Calculated properties

Rh3Co in Pm-3m (-1.5% uniaxial strain along [110]) was studied in SevenNet-l3i5 (machine-learned potential), where its energy relative to the unstrained structure equals 2.900 meV atom⁻¹ and its axial stress under uniaxial loading (tensile positive) equals -4.787 GPa.

Within MACE-MPA-0 (machine-learned potential), In3AuAl3Ge2 in P-62m (+2.4% biaxial strain in the (10-10) plane, other dimensions held) is found to have an energy relative to the unstrained structure of 8.247 meV atom⁻¹ and an avg. in-plane stress (+ = tension) of 2.467 GPa.

Within r²SCAN, AgZnGaS3 (silver zinc gallium sulfide) in Cm, #8 (+2% (001) biaxial strain) is found to have an energy relative to the unstrained structure of 4.549 meV atom⁻¹ and an avg. in-plane stress (+ = tension) of 1.806 GPa.

Within rev-vdW-DF2, HgO in P3221 (+2% uniaxial strain along [11-20], other dimensions held) is found to have an energy relative to the unstrained structure of 0.709 meV atom⁻¹ and an axial stress under uniaxial loading (tensile positive) of 1.006 GPa.